Relaxed structures from a DFT study of interstitial H near the interface of Si3N4 on Si(111)

They can include metastable forms and reference structures, such as a clean host or a free molecule. Learned potentials proposed many of the starting structures, and made any amorphous part.

A periodic cell (H51N166Si344, charge -1), relaxed in HSE06:
561
Lattice="11.5491 13.3358 0 -11.5491 13.3358 0 -0.9832 0.6514 26.3475" pbc="T T T"
Si -4.136 19.88 0.445
Si 1.622 3.413 0.493
Si -4.11 6.512 0.455
Si -0.396 6.718 0.457
Si 1.578 16.631 0.467
Si -0.404 20.017 0.47
Si 3.601 6.975 0.561
Si 1.783 10.269 0.621
Si 3.599 20.246 0.577
Si -5.868 10.202 0.712
Si 5.718 10.232 0.725
Si -0.49 13.696 0.731
Si 11.241 13.668 0.738
Si -6.283 16.967 0.687
Si 5.287 16.956 0.728
Si 1.784 23.522 0.65
Si -8.07 13.532 0.759
Si 3.697 13.466 0.836
Si -2.233 10.251 0.921
Si -2.212 23.583 0.93
Si -2.19 3.41 1.004
Si -2.242 16.767 0.994
Si -4.117 13.529 1.137
Si 1.648 5.715 1.18
Si -0.216 9.04 1.244
Si 7.536 13.547 1.161
Si 1.637 18.964 1.157
Si 1.553 12.548 1.294
Si -0.223 22.334 1.258
Si -4.068 8.857 1.384
Si 7.488 8.867 1.394
Si 3.681 9.165 1.442
Si -7.87 9.095 1.454
Si -9.971 12.404 1.49
Si -6.114 12.402 1.549
Si 3.501 15.697 1.519
Si -6.12 19.131 1.519
Si 5.454 19.116 1.537
Si -2.207 5.69 1.589
Si -8.058 15.733 1.559
Si -4.307 15.831 1.614
Si 7.28 15.834 1.62
Si -2.243 19.033 1.591
Si -0.21 2.434 1.719
Si 5.582 12.378 1.694
Si -0.275 15.769 1.72
Si -2.194 12.43 1.815
Si 9.465 12.435 1.806
Si 1.674 19.009 3.647
Si 1.675 5.71 3.663
Si -0.218 9.036 3.702
Si 1.643 12.408 3.734
Si -0.214 22.35 3.715
Si -4.097 8.984 3.789
Si 7.462 8.985 3.8
Si 3.645 9.081 3.805
Si 3.638 22.39 3.815
Si -2.189 5.728 3.929
Si -9.909 12.401 3.863
Si -6.067 12.412 3.89
Si -7.986 15.735 3.906
Si 3.565 15.702 3.877
Si -4.163 15.764 3.947
Si -6.034 19.099 3.882
Si -2.194 19.055 3.929
Si 5.516 19.086 3.895
Si -0.234 2.395 4.028
Si 5.547 12.388 3.993
Si -0.249 15.715 4.023
Si 7.401 15.761 3.955
Si -2.133 12.396 4.088
Si 9.448 12.394 4.09
Si 1.701 7.927 4.524
Si 1.7 21.227 4.526
Si 3.572 4.632 4.625
Si -2.138 7.965 4.615
Si -4.128 11.249 4.605
Si -0.189 11.241 4.645
Si -7.973 11.272 4.616
Si 3.565 11.299 4.6
Si 3.573 17.936 4.614
Si -0.228 17.962 4.647
Si -2.138 21.287 4.625
Si -0.222 4.644 4.651
Si -6.019 7.958 4.678
Si 5.528 7.97 4.672
Si 7.471 11.232 4.659
Si -9.868 14.601 4.741
Si -6.062 14.629 4.709
Si 1.676 14.572 4.709
Si 5.499 14.629 4.721
Si -4.13 17.972 4.712
Si 7.43 17.97 4.716
Si -0.198 24.545 4.689
Si -2.22 14.646 4.752
Si 9.347 14.646 4.753
Si 1.696 7.92 6.921
Si 3.587 11.282 6.945
Si 1.698 21.239 6.923
Si -0.252 4.618 7.017
Si -2.167 7.95 6.98
Si -6.032 7.957 7.031
Si 5.519 7.964 7.026
Si -7.956 11.275 6.958
Si -4.14 11.277 6.977
Si -0.228 11.281 6.993
Si 7.439 11.269 7.014
Si -7.958 17.944 7.013
Si -0.252 17.943 7.013
Si 3.59 17.929 7.007
Si -2.161 21.277 6.988
Si -0.223 24.605 7.029
Si -4.102 4.622 7.059
Si -9.866 14.613 7.087
Si -6.037 14.627 7.058
Si -2.213 14.621 7.096
Si 1.681 14.606 7.06
Si 5.516 14.632 7.066
Si 9.346 14.623 7.1
Si -4.105 17.958 7.054
Si -2.187 10.186 7.702
Si 1.689 10.153 7.712
Si -2.174 23.503 7.735
Si 1.698 23.473 7.719
Si 1.66 3.518 7.845
Si -4.106 6.847 7.793
Si -0.229 6.837 7.755
Si 3.607 6.818 7.795
Si -6.049 10.185 7.805
Si 5.499 10.194 7.798
Si -11.802 13.514 7.842
Si -7.936 13.472 7.798
Si -0.256 13.516 7.83
Si 3.61 13.476 7.796
Si 1.659 16.84 7.84
Si 3.608 20.138 7.795
Si -4.108 20.183 7.789
Si -0.227 20.158 7.76
Si -2.183 3.505 7.865
Si -4.142 13.49 7.866
Si 7.415 13.493 7.871
Si -2.186 16.837 7.863
Si -6.016 16.853 7.857
Si 5.535 16.853 7.866
Si -2.196 10.184 10.027
Si 1.686 10.182 10.035
Si -2.186 23.507 10.049
Si 1.695 23.508 10.042
Si -4.132 6.829 10.143
Si -0.232 6.823 10.104
Si -7.917 13.463 10.13
Si 3.63 13.467 10.131
Si -0.227 20.145 10.107
Si -4.129 20.165 10.137
Si -2.2 3.479 10.242
Si 1.648 3.523 10.222
Si 3.627 6.787 10.165
Si -6.053 10.185 10.166
Si 5.496 10.19 10.161
Si -11.798 13.55 10.212
Si -0.253 13.552 10.203
Si -5.98 16.847 10.242
Si -2.201 16.811 10.241
Si 1.648 16.848 10.221
Si 3.626 20.112 10.167
Si -4.149 13.482 10.259
Si 7.405 13.484 10.263
Si 5.569 16.847 10.252
Si -0.252 9.082 10.716
Si -0.241 22.403 10.719
Si 3.558 9.027 10.831
Si -4.098 9.067 10.836
Si -7.936 15.696 10.828
Si 3.614 15.696 10.844
Si -4.1 22.4 10.835
Si 3.564 22.351 10.837
Si -2.189 5.74 10.872
Si -9.85 12.39 10.875
Si -2.172 12.37 10.881
Si 1.694 12.396 10.873
Si 9.38 12.364 10.881
Si -2.19 19.071 10.87
Si 1.684 5.759 11.008
Si 1.688 19.08 11.014
Si -0.272 2.443 11.116
Si -6.075 12.36 11.113
Si 5.475 12.365 11.111
Si -0.274 15.774 11.121
Si -5.996 19.061 11.102
Si 5.55 19.058 11.113
Si -4.101 15.683 11.161
Si 7.451 15.685 11.166
Si -0.286 9.087 13.005
Si -0.278 22.404 13.002
Si 3.469 9.048 13.144
Si -7.944 15.694 13.124
Si 3.607 15.69 13.145
Si -2.198 5.805 13.192
Si -4.156 9.081 13.154
Si -2.172 12.347 13.204
Si 9.384 12.339 13.201
Si -9.874 12.447 13.211
Si 1.666 12.453 13.209
Si -2.193 19.132 13.19
Si -4.153 22.414 13.152
Si 3.473 22.371 13.15
Si 1.771 5.814 13.397
Si 1.774 19.126 13.407
Si -6.153 12.32 13.549
Si 5.4 12.323 13.549
Si -5.948 19.07 13.547
Si -0.294 2.573 13.55
Si -4.081 15.639 13.637
Si 7.473 15.64 13.643
Si -0.296 15.898 13.563
Si 5.59 19.064 13.562
Si -2.188 8.048 13.878
Si -0.203 11.26 13.893
Si -2.185 21.374 13.872
Si -0.194 24.58 13.878
Si -6.115 8.085 14.001
Si 5.431 8.09 13.987
Si -4.102 11.249 14.011
Si 7.45 11.247 14.008
Si -9.878 14.703 14.023
Si 1.674 14.698 14.04
Si 1.522 8.073 14.075
Si -7.903 17.824 14.076
Si 3.643 17.808 14.122
Si 1.527 21.385 14.073
Si -0.255 5.041 14.205
Si -8.158 11.11 14.174
Si 3.388 11.125 14.165
Si -0.257 18.359 14.209
Si -3.915 4.653 14.341
Si -2.019 14.398 14.302
Si 9.542 14.397 14.284
Si -6.229 14.555 14.332
Si 5.324 14.552 14.348
Si -3.907 17.982 14.34
H 7.633 11.048 15.478
H -3.919 11.054 15.481
N -1.878 8.226 15.596
N -6.162 8.69 15.622
N 5.379 8.696 15.607
N 0.145 11.236 15.63
N -1.87 21.543 15.588
N 0.159 24.544 15.613
N -9.587 14.793 15.729
N 1.97 14.768 15.746
N -8.009 17.223 15.678
N 3.528 17.203 15.726
N -0.552 5.883 15.814
N 1.029 8.444 15.794
N -8.546 10.433 15.81
N 2.999 10.458 15.804
N 9.861 13.573 15.837
H -4.436 15.458 15.801
H 7.124 15.47 15.8
N -0.548 19.19 15.822
N 1.035 21.75 15.79
N -1.714 13.587 15.865
N -3.464 4.809 16.036
H -2.191 9.116 15.967
N -3.44 18.111 16.031
H -2.177 22.434 15.964
N -6.765 14.578 16.057
N 4.794 14.571 16.078
H -5.403 8.354 16.209
H 6.135 8.362 16.198
Si -0.429 7.627 16.313
Si 1.327 10.12 16.321
Si -8.201 15.588 16.297
Si 3.347 15.562 16.336
Si -0.425 20.934 16.307
Si 1.331 23.423 16.312
H -10.01 14.127 16.378
H 1.526 14.113 16.393
Si -1.839 5.02 16.635
Si -7.247 9.553 16.633
Si 4.303 9.576 16.612
Si -0.571 25.721 16.64
H -0.296 3.204 16.656
Si -0.593 12.402 16.672
H -0.276 16.509 16.715
Si -1.823 18.324 16.656
N -1.272 3.401 16.833
N -4.379 15.559 16.812
N 7.18 15.577 16.809
N -1.247 16.717 16.903
Si -2.797 13.372 17.207
Si 8.787 13.359 17.184
N -4.517 13.002 17.268
N 7.065 13.01 17.252
Si -4.43 17.255 17.261
Si 7.111 17.268 17.267
Si -7.51 17.734 17.268
Si 4.025 17.702 17.322
Si -5.611 14.48 17.372
Si 5.963 14.487 17.379
H 3.237 7.636 17.507
H -3.358 7.896 17.542
N -5.903 17.933 17.492
N 5.633 17.923 17.525
H 3.228 20.943 17.521
H -3.352 21.213 17.529
H 2.018 5.455 17.642
H -8.035 12.393 17.571
H 3.525 12.418 17.551
N -1.865 25.233 17.639
N -6.331 10.551 17.684
N 5.234 10.57 17.653
N -1.892 11.912 17.668
N -10.888 13.037 17.714
N 0.642 13.063 17.74
H 1.993 18.72 17.718
N 3.666 8.515 17.781
N 3.667 21.818 17.796
N -8.29 16.225 17.875
N 3.255 16.177 17.927
N 2.953 5.546 18.018
N -0.703 8.171 18.046
N 0.998 10.419 18.022
Si -4.943 11.495 18.039
Si 6.636 11.495 18.011
N -0.7 21.473 18.035
N 0.996 23.713 18.01
N 2.931 18.83 18.082
N -1.976 5.824 18.153
H -11.252 13.854 18.197
H 0.297 13.889 18.222
N -1.976 19.138 18.164
Si -1.89 2.717 18.268
Si -1.896 16.044 18.329
Si -2.268 7.449 18.401
N 9.437 14.372 18.41
Si -2.268 20.764 18.395
N -3.704 10.353 18.532
N 7.871 10.35 18.506
N -8.333 12.13 18.503
N 3.235 12.157 18.487
N -2.174 14.371 18.454
N -3.36 3.612 18.64
N -3.373 16.945 18.647
Si -9.997 11.91 18.698
Si 1.569 11.954 18.712
H -1.505 5.372 18.927
Si 0.093 9.358 19.039
N -6.44 14.761 18.997
N 5.152 14.766 19.018
H -1.54 18.686 18.959
Si 0.1 22.647 19.031
H 0.172 3.538 19.111
Si -2.317 11.217 19.139
Si -2.279 24.534 19.112
Si -7.101 11.136 19.183
Si 4.469 11.157 19.152
Si -7.118 8.358 19.312
Si 4.449 8.392 19.287
H 0.123 16.846 19.253
N -0.576 2.925 19.4
N -5.423 8.096 19.382
H 7.381 14.427 19.448
Si -7.793 15.905 19.437
N -5.41 21.455 19.353
N -5.673 12.055 19.478
N 5.91 12.053 19.453
H -4.248 14.402 19.523
Si 3.75 15.858 19.501
N -0.617 16.205 19.503
Si 3.079 5.596 19.729
Si -4.21 9.244 19.679
Si -4.187 22.587 19.66
Si 3.078 18.879 19.793
Si 8.716 14 19.915
H -9.9 15.044 19.895
N -3.071 7.778 19.998
N -1.202 10.171 20.002
Si -2.896 14.001 19.953
H 1.618 15.108 20.014
N -3.069 21.108 19.987
N -1.189 23.467 19.988
N 3.714 7.14 20.135
Si -6.001 13.572 20.149
Si 5.64 13.573 20.135
Si -3.749 4.161 20.178
Si -3.77 17.514 20.177
N 3.7 20.44 20.165
N -4.929 5.399 20.313
N 1.196 9.028 20.35
N -7.426 9.795 20.27
N 4.143 9.823 20.25
N -2.98 12.323 20.311
N 8.638 12.319 20.277
N -7.498 17.512 20.257
N 4.077 17.468 20.299
N -4.947 18.761 20.291
N 1.191 22.3 20.347
N -10.056 11.933 20.429
N 1.55 12 20.447
N 1.531 6.134 20.517
Si -4.714 7.003 20.483
N -9.115 15.333 20.471
Si -4.723 20.359 20.466
N 2.442 15.285 20.583
N 1.54 19.391 20.608
Si 2.213 7.712 20.82
H -2.468 7.892 20.818
H -2.468 21.214 20.809
N -2.257 4.52 20.936
Si 2.198 20.988 20.86
Si -1.142 3.177 20.974
N -2.284 17.854 20.951
N 9.219 15.161 21.118
Si -1.214 16.463 21.079
N -4.351 9.927 21.214
N 7.229 9.935 21.193
N -7.211 12.931 21.236
N -2.442 15.14 21.178
N 6.786 16.545 21.233
N -4.821 16.572 21.189
Si 5.522 17.727 21.243
Si -6.06 17.763 21.212
N 4.444 12.983 21.261
Si 1.382 10.521 21.366
Si 1.369 23.788 21.361
N 6.73 13.923 21.48
N -5.029 13.985 21.543
Si -8.81 12.5 21.602
Si 2.833 12.538 21.628
Si -3.821 11.541 21.707
Si 7.785 11.548 21.68
N 0.351 3.933 21.771
Si -1.33 10.122 21.779
Si -1.319 23.411 21.768
Si 0.667 5.598 21.882
N 0.309 17.206 21.871
Si -7.784 9.639 22.038
Si 3.787 9.66 22.022
Si -4.016 15.301 21.959
Si 7.677 15.289 21.952
Si 0.67 18.858 21.987
N -5.044 20.71 22.128
N -5.013 7.351 22.152
Si -9.496 15.315 22.181
N -8.811 10.93 22.329
N 2.769 10.95 22.322
Si 2.033 15.242 22.33
N 2.741 8.274 22.368
N 2.716 21.596 22.392
Si -2.104 5.052 22.521
N -0.836 6.232 22.497
Si -4.945 8.974 22.549
N 0.158 10.462 22.504
Si -6.097 13.121 22.544
Si 5.632 13.14 22.506
Si -2.135 18.373 22.542
Si -4.935 22.332 22.532
N 0.161 23.741 22.51
N -2.433 11.181 22.591
N -0.838 19.52 22.562
N -2.394 24.494 22.574
N -9.165 13.687 22.728
N -1.932 22.022 22.748
N -1.931 8.719 22.751
N 2.527 13.659 22.842
N -6.368 18.318 22.871
N 5.206 18.31 22.882
N -5.037 11.891 22.986
N 6.596 11.867 22.98
H 2.601 5.5 23.094
N -6.47 9.545 23.068
N 5.096 9.582 23.055
N 0.499 15.128 23.204
N -10.953 15.289 23.186
N -8.247 16.039 23.234
H 2.609 18.807 23.187
N -3.476 5.519 23.322
N 1.683 5.903 23.267
N 3.327 16.021 23.341
N -3.505 18.895 23.317
N 1.694 19.219 23.346
N -1.558 3.669 23.427
Si -5.078 6.107 23.396
N -1.683 16.907 23.391
Si -5.113 19.472 23.378
Si 0.132 3.566 23.489
Si 0.019 16.718 23.541
Si -1.061 7.493 23.638
N 7.899 15.272 23.648
N -3.901 15.304 23.652
Si -1.07 20.806 23.664
Si 1.976 7.563 23.763
Si -2.639 9.941 23.784
Si 1.971 20.876 23.798
Si -2.63 23.258 23.771
N 5.198 14.011 23.856
N -6.653 13.885 23.973
Si -8.298 14.412 23.999
Si 3.549 14.391 24
Si -7.196 17.2 24.005
Si 4.416 17.189 24.038
N 0.428 8.224 24.111
N -4.257 9.547 24.073
Si -5.606 10.66 24.066
Si 5.974 10.676 24.067
N -4.246 22.875 24.07
Si 0.198 9.959 24.16
N 0.42 21.538 24.151
Si 0.192 23.272 24.175
Si -2.373 2.708 24.595
Si -5.3 14.846 24.558
Si 6.47 14.926 24.551
Si -2.613 16.067 24.589
N -1.367 10.193 24.895
H 2.075 11.139 24.944
Si -10.96 15.076 24.895
N -6.074 16.285 24.941
N 5.655 16.348 24.899
N -1.375 23.506 24.9
Si -3.174 5.717 25.003
H 3.889 8.025 24.961
H -9.516 11.175 24.965
Si 0.201 14.778 24.975
Si -3.241 19.104 25.002
H 3.885 21.382 24.988
N -1.852 6.894 25.123
N -4.854 19.855 25.133
N -1.891 20.241 25.141
N 0.658 3.514 25.163
N -4.798 6.457 25.156
N 2.958 7.676 25.165
N 1.168 10.809 25.244
H 4.814 12.235 25.197
H -6.596 12.25 25.225
H 2.021 13.49 25.195
N 0.505 16.68 25.186
N 2.967 21.001 25.188
H -1.405 11.123 25.293
H -5.376 16.939 25.291
H 6.285 17.044 25.287
H 3.434 18.942 25.332
H -8.141 18.984 25.305
N 1.134 24.161 25.265
H -1.414 24.436 25.295
N -1.172 1.501 25.363
N -6.495 11.247 25.376
N 5.103 11.277 25.389
N -9.406 14.33 25.37
N -1.604 14.855 25.367
N -7.695 18.078 25.381
N 3.919 18.057 25.414
N 2.947 13.845 25.482
N -2.981 4.057 25.606
H 7.678 13.339 25.62
H -3.799 13.49 25.612
N -3.121 17.451 25.59
H -3.403 11.288 25.832
H 8.161 11.283 25.841
N -4.605 14.05 25.841
N 7.13 14.15 25.877
